[G0W0 from r²SCAN + r²SCAN relaxation energies] orthorhombic Si2ON2 (Cmc21, orthorhombic), F-on-N substitution (FN) (remark: the host's gap may be too narrow; the carriers probably lie mostly on the host's atoms; not converged with the cell's size; not checked against measurements): (0/-2) transition level above the valence band = 5.39 eV
[DFT-HSE06] WO3 (P21/c), vanadium (V, which isn't a vacancy) on W's site (remark: less sure for a partly filled d or f shell; the host's gap is unsure; this method missed its lab check): (+3/+2) triple donor level above the valence band = 0.85 eV, (+3/+2) triple donor level below the conduction band = 2.31 eV
[DFT-HSE06] A-type La2O3, Ti-on-La substitution (TiLa), spin magnetic moments of 1 and 0 μB in charge states 0 and -1, respectively, metastable in charge state 0 (remark: the spin is unsure): (0/-1) acceptor level above the valence band = 4.53 eV, (0/-1) acceptor level below the conduction band = 0.71 eV
[r²SCAN with HSE06 band edges] rhombohedral YOF (R-3m), C on Y's site (remark: an unsure finite-size correction; the host's gap may be too narrow; this method missed its lab check): (-3/-4) transition level above the valence band = 5.50 eV, (-3/-4) transition level below the conduction band = 1.14 eV
[DFT-r2SCAN] cubic Y2O3 (Ia-3), Al on Y's site, on the Y site with 6 O neighbours at a mean 2.28 Å, net spin 2 μB at charge +2 and 1 μB at charge +1 (remark: one charge would lose its carrier to a band; this method missed its lab check): (+2/+1) double donor level above the valence band = -0.03 eV, (+2/+1) double donor level below the conduction band = 4.70 eV
[r²SCAN with HSE06 band edges] ZnO, P-on-O substitution (PO) (remark: an unsure finite-size correction; the host's gap may be too narrow; this method missed its lab check): (+5/+3) transition level above the valence band = 1.19 eV, (+5/+3) transition level below the conduction band = 1.35 eV, (+3/0) transition level above the valence band = 1.45 eV, (+3/0) transition level below the conduction band = 1.10 eV
[DFT-HSE06] α-As2Te3 (C2/m, monoclinic), Cd-on-As substitution (CdAs), Wyckoff position 4i, 6-fold coordinated by Te, average bond length 2.87 Å (remark: spin-orbit coupling matters here, and is left out; a charge may not be stable; this method missed its lab check): (+1/-1) transition level above the valence band = 0.04 eV, (+1/-1) transition level below the conduction band = 0.69 eV
[DD-RSH-CAM] monoclinic ScAl7N8 (Cm, monoclinic), Ag in an interstitial position (Ag_i), ordered phase of the alloy (remark: a lower state may be missing; less sure for a partly filled d or f shell; a charge may not be stable; the carriers may be the host's own; this method missed its lab check): (+3/+2) triple donor level above the valence band = 0.33 eV, (+3/+2) triple donor level below the conduction band = 5.68 eV, (+2/+1) double donor level above the valence band = 0.42 eV, (+2/+1) double donor level below the conduction band = 5.58 eV
[DD-r²SCAN] sapphire (Al2O3), Au in an interstitial position (Au_i), most stable geometry for each charge state (remark: a doubtful state; not checked against measurements): (+1/-1) transition level above the valence band = 7.09 eV, ∂(ε(+1/-1) − E_VBM)/∂P = 8 meV/GPa, d[E_C − ε(+1/-1)]/dP = 42 meV/GPa
[DFT-HSE06] diamond-cubic Ge (Fd-3m), Cu on Ge's site (remark: an unsure finite-size correction; spin-orbit coupling matters here, and is left out; may be too deep; less sure for a partly filled d or f shell; this method missed its lab check): (0/-1) acceptor level above the valence band = 0.09 eV, (0/-1) acceptor level below the conduction band = 0.67 eV [lab value: Ge (Fd-3m): defect level above the valence band 0.04 eV (for Cu, acceptor, lowest level), defect level below the conduction band 0.26 eV (for Cu, acceptor)]
[DFT-HSE06] GaN, Ta in an interstitial position (Ta_i), spin magnetic moments of 1 and 0 μB in charge states +2 and +1, respectively, metastable in charge state +2 (remark: the same atoms are lower as another defect): (+2/+1) double donor level above the valence band = 1.94 eV, (+2/+1) double donor level below the conduction band = 1.27 eV
[DD-r²SCAN] HfZrO4 (Pc, monoclinic), Au-on-Hf substitution (AuHf), spin-polarized, total moment 1 μB at charge state 0 and 0 μB at charge state -1: (0/-1) acceptor level above the valence band = 1.84 eV, (0/-1) acceptor level below the conduction band = 4.49 eV
[r²SCAN with HSE06 band edges] rhombohedral BaTiO3 (R3m), Ca on Ti's site (remark: the host's gap is unsure; the carriers probably lie mostly on the host's atoms): (0/-2) transition level above the valence band = 0.71 eV, (0/-2) transition level below the conduction band = 3.25 eV
[r²SCAN+rVV10 with HSE06 band edges] cristobalite-like GeSe2 (I-42d, tetragonal), Cu-on-Ge substitution (CuGe) (remark: less sure for a partly filled d or f shell; a charge may not be stable; this method missed its lab check): (+2/0) transition level above the valence band = 0.25 eV, (+2/0) transition level below the conduction band = 2.13 eV
[DD-RSH-CAM] cubic ZnS, Ar in an interstitial position (Ar_i) (remark: the carriers may be the host's own; a lower state may be missing; this method missed its lab check): (+2/0) transition level above the valence band = 1.49 eV, (+2/0) transition level below the conduction band = 2.61 eV
[r²SCAN with HSE06 band edges] zinc-blende CdS, Rh-on-Cd substitution (RhCd) (remark: less sure for a partly filled d or f shell): (+2/+1) double donor level above the valence band = 0.30 eV, (+2/+1) double donor level below the conduction band = 1.81 eV, (+1/0) donor level above the valence band = 0.72 eV, (+1/0) donor level below the conduction band = 1.39 eV